According to r2SCAN+rVV10 and r2SCAN, CdZnTeSe (I212121) has a piezoelectric stress coefficient e$_{33}$ maximized over crystal orientation of 0.10 C m⁻², a longitudinal d$_{max}$ of 1.8 pC/N, a largest shear piezoelectric strain coefficient of 3.4 pC/N, a magnitude of the hydrostatic piezoelectric coefficient d$_{h}$ of 0.0 pC/N, a largest longitudinal piezoelectric voltage constant of 19.6 mV m/N and a maximum piezoelectric coupling k² for the thickness mode of 0.1 %.
At the r2SCAN level, ZnSb$_{2}$O$_{4}$ (P4$_{2}$/mbc) (at 300 K) shows a lattice heat conductivity of 2.0 W/mK, a lattice thermal conductivity without isotope scattering of 2.0 W/mK, a lattice contribution to the thermal conductivity with 100 nm grains of 1.7 W/mK, a thermal diffusivity α (lattice only) of 0.93 mm²/s, a volumetric heat capacity at constant volume of 2.15 MJ/(m³ K) and an anharmonic linewidth/frequency (heat-capacity-weighted, %) of 3.3.
According to r2SCAN+rVV10, CdAs2 (Pna21) has a lattice vibrational free energy at 50 K of 27 meV atom⁻¹, a lattice vibrational free energy at 100 K of 21 meV atom⁻¹, a lattice vibrational free energy at 200 K of -3 meV atom⁻¹, a lattice vibrational free energy at 298 K of -38 meV atom⁻¹, a lattice vibrational free energy at 600 K of -188 meV atom⁻¹ and a lattice vibrational free energy at 1000 K of -446 meV atom⁻¹.
At the r2SCAN level, MgAl$_{2}$SnO$_{6}$ (R3) shows a second-order elastic constant C$_{11}$ of 399 GPa, a second-order elastic constant C$_{12}$ of 151 GPa, a second-order elastic constant C$_{13}$ of 101 GPa, a second-order elastic constant C$_{33}$ of 342 GPa, a second-order elastic constant C$_{44}$ of 108 GPa and a second-order elastic constant C$_{14}$ of 20.9 GPa.